Calculated properties

| Compound | System | Theory | Remark | Result |
|---|---|---|---|---|
| a-In–Ga–Zn–O with cation ratio In:Ga:Zn = 4:1:1 | O atom (bonded to 2 In, 1 Ga and 1 Zn; 2.79 Å from the defect) at an O vacancy with one H 3.7 Å away (charge -1; as H on metal; the missing O was bonded to 4 In; the metals nearest to the vacant site are Ga at 1.7 Å, In at 1.7 Å, In at 1.8 Å, In at 3.2 Å and Zn at 3.6 Å) | LAK on r2SCAN geometries | such values missed their lab check; a learned potential made the glass; it may ionize in a larger cell; metals trap two of the electrons, and in HSE06 such forms are almost never as stable as charge +1 | quadrupole coupling C_Q of ¹⁷O -1.40 MHz |
| amorphous indium-zinc oxide (1:2 In:Zn) | O atom (bonded to 1 In and 3 Zn; 2.64 Å from the defect) at an O vacancy holding one H (charge -1; as H on metal; the missing O was bonded to 4 Zn; nearest metals Zn at 1.7 Å, Zn at 1.8 Å, Zn at 2.3 Å, Zn at 3.2 Å and Zn at 3.4 Å) | HSE06 on r2SCAN geometries | such values missed their lab check; a learned potential made the glass; it may ionize in a larger cell; metals trap two of the electrons, and in HSE06 such forms are almost never as stable as charge +1; includes a lasting rearrangement of the glass | quadrupole coupling C_Q of ¹⁷O 4.08 MHz |
| amorphous indium-gallium oxide (1:2 In:Ga) | O atom (neighbours Ga at 1.88 Å (which has 4 O), Ga at 2.01 Å (5 O), In at 2.16 Å (5 O), In at 2.45 Å (5 O); 1.63 Å from the defect) at an O vacancy (charge +2; the missing O was bonded to 2 In and 1 Ga; nearest metals In at 2.1 Å, Ga at 2.2 Å, In at 2.5 Å, In at 2.9 Å and In at 3.1 Å) | DFT-r2SCAN | such values missed their lab check; a learned potential made the glass; includes a lasting rearrangement of the glass | quadrupole coupling C_Q of ¹⁷O 2.83 MHz; field-gradient asymmetry η 0.21 |
| amorphous In-Ga-Zn oxide (In:Ga:Zn = 5:1:6) | O atom (bonded to 2 In and 1 Ga; 3.45 Å from the defect) at interstitial H (charge -1; as a hydroxyl; nearest metals Zn at 2.6 Å, In at 2.7 Å, Ga at 2.8 Å, Zn at 2.8 Å and In at 2.8 Å) | HSE06 on r2SCAN geometries | such values missed their lab check; a learned potential made the glass; it may ionize in a larger cell; metals trap two of the electrons, and in HSE06 such forms are almost never as stable as charge +1 | quadrupole coupling C_Q of ¹⁷O 6.82 MHz |
| amorphous indium-zinc oxide (2:1 In:Zn) | O atom (bonded to 3 In and 1 Zn at 1.93 to 2.31 Å), undefected host, quenched structure no. 8 | HSE06 on r2SCAN geometries | such values missed their lab check; a learned potential made the glass | quadrupole coupling C_Q of ¹⁷O -1.71 MHz |
| amorphous In-Ga oxide (In:Ga = 1:5) | O atom (bonded to 3 Ga; 2.98 Å from the defect) at an O vacancy holding one H (charge -1; as H on metal; the missing O was bonded to 3 Ga; nearest metals Ga at 1.9 Å, Ga at 2.1 Å, Ga at 2.2 Å, Ga at 3.2 Å and Ga at 3.3 Å) | DFT-r2SCAN | such values missed their lab check; a learned potential made the glass; metals trap two of the electrons, and in HSE06 such forms are almost never as stable as charge +1 | quadrupole coupling C_Q of ¹⁷O 4.30 MHz; field-gradient asymmetry η 0.56 |
| amorphous In-Ga-Zn oxide (In:Ga:Zn = 3:1:2) | O atom (bonded to 1 In, 1 Ga and 2 Zn; 3.97 Å from the defect) at an O vacancy with one H 3.6 Å away (charge -1; as H on metal; the missing O was bonded to 3 In and 1 Ga; the metals nearest to the vacant site are Zn at 1.5 Å, Ga at 1.6 Å, In at 2.5 Å, Zn at 2.8 Å and Zn at 3.5 Å) | DFT-r2SCAN | such values missed their lab check; a learned potential made the glass; it may ionize in a larger cell; metals trap two of the electrons, and in HSE06 such forms are almost never as stable as charge +1 | quadrupole coupling C_Q of ¹⁷O -2.83 MHz; field-gradient asymmetry η 0.40 |
| amorphous In-Ga-Zn oxide (In:Ga:Zn = 3:1:1) | O atom (of a hydroxyl; neighbours Zn at 1.97 Å (which has 4 O), In at 2.17 Å (6 O), In at 2.60 Å (6 O); H at 0.975 Å; 0.98 Å from the defect) at interstitial H (charge -1; as a hydroxyl; nearest metals Zn at 2.4 Å, In at 2.6 Å, Ga at 2.6 Å, In at 2.7 Å and In at 2.9 Å) | LAK on r2SCAN geometries | such values missed their lab check; a learned potential made the glass; metals trap two of the electrons, and in HSE06 such forms are almost never as stable as charge +1; includes a lasting rearrangement of the glass | quadrupole coupling C_Q of ¹⁷O -5.45 MHz; field-gradient asymmetry η 0.19 |